Computed values

* In2 Sn2 Sr3 in Immm, orthorhombic: r2SCAN average DOS within approximately ±0.2 eV of the Fermi level 0.280 states/eV per atom
* Ni3C in P6322, (11-20) surface, 6.8 Å film: HISS calculated band gap Eg 0.00 eV
* Al2 W1 Zn1(100) surface in I-4m2, tetragonal, 9.2 Å thick film: HSE06 calculated band gap Eg 0.00 eV
* ordered LiIn2BiSe0.5S1.5 in C2, monoclinic: PBEsol enthalpy of formation -0.51 eV atom⁻¹
* CaPbHf2O6 in Imm2, Sr substituting for Ca, 1 in 4: GW (G0W0 from r2SCAN) calculated largest energy gap near the Fermi level 4.339 eV, calculated electronic gap between occupied and empty levels 4.339 eV
* Cl2 F1 Rb1(010) surface in Cm, monoclinic, 4.6 Å thick film: HISS conduction band minimum below the vacuum level 2.79 eV
* ordered Hf0.5Ti1.5CN in P4/mmm, tetragonal, neutral nitrogen monovacancy (next to 2 Hf and 4 Ti), 32-site supercell, all Δμ = 0 relative to the elemental phases: vdW-DF3-opt2 (remark: doubtful: it includes the strain energy of another functional's geometry) E_f 3.45 eV
* ordered Ca2Sn0.5Ge0.5Te3 in C2/m, monoclinic: revTPSS calculated band gap Eg 1.16 eV
* Cl1 Cs2 H1 O1 in P2_1/m, monoclinic: r2SCAN+rVV10 volume 27.3 Å³/atom
* CaPd4Al6 in P-6m2, neutral Al vacancy (11-fold site), 33-atom cell, from the pure elements: BEEF-vdW (remark: doubtful: it includes the strain energy of another functional's geometry) E_f 1.61 eV
* Al2 Pd5 U1 in Fmmm, orthorhombic, neutral nitrogen interstitial, 32-site supercell, all Δμ = 0 relative to the elemental phases: r2SCAN (remark: doubtful) E_f 0.26 eV
* C5 Nb2 Si2 Zr1 in P3m1, trigonal: r2SCAN-L average DOS within approximately ±0.4 eV of the Fermi level 0.291 states/eV per atom